Simulation summary

| Crystal | Symmetry | Method | Result | lab value |
|---|---|---|---|---|
| Hf2N3O2Ta | Cmcm | DFT (r2SCAN) | mass density 9.43 g/cm3; energy relative to the most stable decomposition products 11 meV/atom; energy of cohesion 7.50 eV per atom | - |
| LiZn3InS5 | I-4 | r²SCAN+rVV10 | mass density 3.88 g/cm3; energy of cohesion 3.48 eV per atom | - |
| IrSiTb | Pnma | DFT (PBEsol) | mass density 11.93 g/cm3; N(E_F) 0.42 per eV per atom | - |
| BaC2Ni | P4/mmm | DFT (r2SCAN) | mass density 4.31 g/cm3; energy of cohesion 5.60 eV per atom; N(E_F) 0.131 per eV per atom | - |
| GaRhTi6 | Pm-3 | DFT (r2SCAN) | mass density 5.96 g/cm3; energy relative to the most stable decomposition products 36 meV/atom; energy of cohesion 4.94 eV per atom; N(E_F) 0.67 per eV per atom | - |
| Ag4O4Si | P42/n | DFT (r2SCAN) | mass density 6.65 g/cm3; energy relative to the most stable decomposition products -9 meV/atom; energy of cohesion 4.16 eV per atom | - |
| O4Ru | I-43m | DFT (PBEsol) | mass density 2.79 g/cm3; energy relative to the most stable decomposition products 45 meV/atom | O4Ru (monoclinic, C2/c): density = 3.29 g/cm³ (relative density) |
| Ir3Sb2Te9 | Cmcm | DFT (r2SCAN) | mass density 8.12 g/cm3; energy relative to the most stable decomposition products 107 meV/atom; energy of cohesion 3.54 eV per atom; N(E_F) 0.29 per eV per atom | - |
| Al2LiRh | Fm-3m | DFT (r2SCAN) | mass density 5.05 g/cm3; energy of cohesion 4.29 eV per atom; N(E_F) 0.349 per eV per atom | - |
| BaBi2O24Ru8 | P21/m | r²SCAN+rVV10 | mass density 6.20 g/cm3; energy of cohesion 4.95 eV per atom | - |
| LaO6SrTaZn | P21 | DFT (r2SCAN) | mass density 7.36 g/cm3; energy relative to the most stable decomposition products -2 meV/atom; energy of cohesion 6.33 eV per atom | - |
| Al2NiRh | Fm-3m | DFT (PBEsol) | mass density 7.12 g/cm3; energy relative to the most stable decomposition products 56 meV/atom; N(E_F) 0.61 per eV per atom | - |
| AuBa3I5 | P-6m2 | r²SCAN+rVV10 | mass density 5.82 g/cm3; energy relative to the most stable decomposition products 55 meV/atom; energy of cohesion 3.79 eV per atom | - |
| AsS2TlZr2 | P-3m1 | DFT (r2SCAN) | mass density 6.32 g/cm3; energy relative to the most stable decomposition products 53 meV/atom; energy of cohesion 5.01 eV per atom; N(E_F) 0.48 per eV per atom | - |
| Ta4Co8Ga3Al | I4/mmm | DFT (r2SCAN) | mass density 11.49 g/cm3; energy relative to the most stable decomposition products -1 meV/atom; energy of cohesion 5.51 eV per atom; N(E_F) 0.19 per eV per atom | - |
| LuScPd | I41/amd | DFT (r2SCAN) | mass density 8.49 g/cm3; energy relative to the most stable decomposition products 8 meV/atom; energy of cohesion 4.81 eV per atom; N(E_F) 0.55 per eV per atom | - |
| pyrochlore O7Sm2Sn2 | - | DFT (r2SCAN) | mass density 7.41 g/cm3; energy relative to the most stable decomposition products -110 meV/atom | - |
| B3Hf2Mg | P-3m1 | DFT (r2SCAN) | mass density 8.81 g/cm3; energy relative to the most stable decomposition products 17 meV/atom; energy of cohesion 6.29 eV per atom; N(E_F) 0.16 per eV per atom | - |
| BaCoGeO4 | P63 | r²SCAN+U | mass density 5.00 g/cm3 | - |
| BGe7HfIn7O28 | P1 | DFT (r2SCAN) | mass density 5.86 g/cm3; energy relative to the most stable decomposition products 51 meV/atom; energy of cohesion 5.04 eV per atom | - |
| LuN3O2P2 | P21/c | DFT (r2SCAN) | mass density 5.41 g/cm3; energy relative to the most stable decomposition products 56 meV/atom; energy of cohesion 5.69 eV per atom | - |
| ClO35Pb12TcTi11 | P4mm | DFT (r2SCAN) | mass density 7.36 g/cm3; energy relative to the most stable decomposition products 40 meV/atom; energy of cohesion 5.62 eV per atom; N(E_F) 0.00 per eV per atom | - |
| HgGaF5 | C2/c | r²SCAN+rVV10 | mass density 6.49 g/cm3; energy relative to the most stable decomposition products 41 meV/atom; energy of cohesion 3.53 eV per atom | - |
| As4BaRh4Sr | Cmmm | DFT (r2SCAN) | mass density 7.50 g/cm3; energy relative to the most stable decomposition products 7 meV/atom; energy of cohesion 4.61 eV per atom; N(E_F) 0.65 per eV per atom | - |